DFT results

K5AgO2S [P4/mmm, tetragonal] by AFQMC on the volume (with the RPA's size correction) → bulk modulus by AFQMC 27 GPa, volume by AFQMC 27.40 Å³ per atom, correction by AFQMC to the volume 1.4 %
Ag2BiIO6 [C2/m, monoclinic] by AFQMC on the volume (with the RPA's size correction) → bulk modulus by AFQMC 133 GPa, volume by AFQMC 13.47 Å³ per atom, correction by AFQMC to the volume 0.8 %
CuBS2 [Pna21, orthorhombic] by AFQMC on the volume (with the RPA's size correction) → bulk modulus by AFQMC 122 GPa, volume by AFQMC 14.09 Å³ per atom, correction by AFQMC to the volume -0.1 %
MgBe6C2N2 [R3m, rhombohedral] by AFQMC on the volume (with the RPA's size correction) → bulk modulus by AFQMC 188 GPa, volume by AFQMC 7.60 Å³ per atom, correction by AFQMC to the volume 0.9 %